Simulation summary

| Compound | Symmetry | Theory | Result |
|---|---|---|---|
| YHfSi | P4/nmm | r²SCAN | resistivity times mean free path along worst axis 54.3 ×10⁻¹⁶ Ω m²; spin polarisation of current -5 % |
| trigonal Hg₂TlCs₃Br₈ | #164 | r2SCAN+rVV10 shifted to the HSE06 gap | calculated onset above band gap 0.55 eV; onset of direct absorption at 10 per μm 3.07 eV; direct absorption at 589 nm 0.00 per μm; efficiency of an ideal solar cell 0.5 μm thick by direct absorption 3.2 % |
| monoclinic Mo₃Np₂Si₄ | #14 | r²SCAN | mean Bader basin volume (Np) 19.4 Å³; mean Bader basin volume (Mo) 16.3 Å³; mean Bader basin volume (Si) 16.3 Å³ |
| orthorhombic Ir₂RuW | #40 | r²SCAN | interband ε2 (0.5 eV) 39; interband ε2 (0.75 eV) 36; interband ε2 (1 eV) 33; interband ε2 (1.25 eV) 36; interband ε2 (1.5 eV) 38; interband ε2 (2 eV) 34 |
| matlockite-type CaIF | #129 | r2SCAN+rVV10 | electron density of states mass 1.6 m_e; effective density of conduction states at 300 K 4.9e+19 per cm³; distance to the next conduction band 0.00 eV; hole mass 0.88 m_e; hole density of states mass 7.5 m_e; effective density of valence states at 300 K 5.2e+20 per cm³ |
| orthorhombic Cs₂P₂S₆ | #71 | r2SCAN with spin–orbit coupling | r2SCAN gap with the coupling 2.16 eV |
| MnNiSi2 | Cm | r²SCAN | energy of formation -0.31 eV/atom |
| Sr7Mn4O13 | P21/c | r2SCAN+U | electron mass (at 17° from c) 4.1 m_e; electron mass (at 17° from the normal to the bc plane) 15 m_e |
| orthorhombic Ga₉Pt₂Ca₃ | #71 | r²SCAN | absorption of a small sphere in water (400 to 700 nm) 15 μm²/μm³; absorption of a small sphere in water (700 to 1350 nm) 4.2 μm²/μm³ |
| monoclinic Ce₂NaK₃S₆ | #12 | r2SCAN+rVV10 | mean Bader charge (K) 0.81 e; mean Bader charge (Na) 0.86 e; mean Bader charge (Ce) 1.98 e; mean Bader charge (S) -1.21 e |
| tetragonal NiSrF₄ | #140 | r2SCAN+U | effective density of valence states at 300 K 4.1e+20 per cm³; distance to the next valence band of its spin 0.00 eV; distance to the valence top of the other spin 0.31 eV |
| triclinic C₂₈H₂₄HgN₂O₂S₂ | #2 | r2SCAN+rVV10 | electrons per atom (filled shells, N 2p) 3.6; band centre from the valence band top (filled shells, N 2p) -5.55 eV; electrons per atom (filled shells, H 1s) 0.7; band centre from the valence band top (filled shells, H 1s) -5.95 eV; electrons per atom (filled shells, Hg 5d) 9.9; band centre from the valence band top (filled shells, Hg 5d) -6.08 eV |